{"compound": "Bi1 Er1 K2 Te4", "space_group": "P2/m, #10", "method": "r2SCAN+rVV10", "conduction-band density-of-states effective mass [m0]": 0.48, "conduction band effective density of states Nc at 300 K [per cm³]": 8.3e+18, "CB1–CB2 separation [eV]": 0.45, "valence-band hole effective mass [m0]": 0.94, "hole DOS mass mdh [m0]": 2.1, "300 K effective density of valence-band states NV [per cm³]": 7.8e+19}
{"compound": "C11H19NO4", "space_group": "P1, #1", "method": "r2SCAN+rVV10", "conduction-band density-of-states effective mass [m0]": 5.7, "conduction band effective density of states Nc at 300 K [per cm³]": 3.4e+20, "CB1–CB2 separation [eV]": 0.74, "valence-band hole effective mass [m0]": 15, "hole DOS mass mdh [m0]": 14, "300 K effective density of valence-band states NV [per cm³]": 1.3e+21}
{"compound": "Ce2 Ge1 La1 N5", "space_group": "I4/mcm, #140", "method": "r²SCAN", "conduction-band density-of-states effective mass [m0]": 10, "conduction band effective density of states Nc at 300 K [per cm³]": 8.2e+20, "CB1–CB2 separation [eV]": 0.02, "valence-band hole effective mass [m0]": 0.65, "hole DOS mass mdh [m0]": 0.63, "300 K effective density of valence-band states NV [per cm³]": 1.3e+19}
{"compound": "TlCeNbO5", "space_group": "C2/c", "method": "r²SCAN", "conduction-band density-of-states effective mass [m0]": 49, "conduction band effective density of states Nc at 300 K [per cm³]": 8.7e+21, "CB1–CB2 separation [eV]": 0.00, "valence-band hole effective mass [m0]": 2.8, "hole DOS mass mdh [m0]": 8.2, "300 K effective density of valence-band states NV [per cm³]": 5.9e+20}
{"compound": "Cl6 Ni1 Pd1", "space_group": "P-31c, #163", "method": "r2SCAN+U+rVV10", "conduction-band density-of-states effective mass [m0]": 11, "conduction band effective density of states Nc at 300 K [per cm³]": 8.7e+20, "separation between the lowest conduction band and the next one of the same spin [eV]": 0.00, "valence-band hole effective mass [m0]": 6.4, "hole DOS mass mdh [m0]": 6.9, "300 K effective density of valence-band states NV [per cm³]": 4.6e+20}
{"compound": "Cu1 Mn5 O16 P4", "space_group": "P21, #4", "method": "r2SCAN+U", "conduction-band density-of-states effective mass [m0]": 7.1, "conduction band effective density of states Nc at 300 K [per cm³]": 4.8e+20, "separation between the lowest conduction band and the next one of the same spin [eV]": 3.01, "valence-band hole effective mass [m0]": 5.0, "hole DOS mass mdh [m0]": 4.5, "300 K effective density of valence-band states NV [per cm³]": 2.4e+20}
{"compound": "C11H10Cl2N2O4", "space_group": "P-1, #2", "method": "r2SCAN+rVV10", "conduction-band density-of-states effective mass [m0]": 7.8, "conduction band effective density of states Nc at 300 K [per cm³]": 5.5e+20, "CB1–CB2 separation [eV]": 0.06, "valence-band hole effective mass [m0]": 11, "hole DOS mass mdh [m0]": 11, "300 K effective density of valence-band states NV [per cm³]": 9.1e+20}
{"compound": "Fe2 Fr2 K4 O5", "space_group": "C2/m, #12", "method": "r2SCAN+U", "conduction-band density-of-states effective mass [m0]": 0.50, "conduction band effective density of states Nc at 300 K [per cm³]": 8.8e+18, "separation between the lowest conduction band and the next one of the same spin [eV]": 1.28, "valence-band hole effective mass [m0]": 7.2, "hole DOS mass mdh [m0]": 9.8, "300 K effective density of valence-band states NV [per cm³]": 7.7e+20}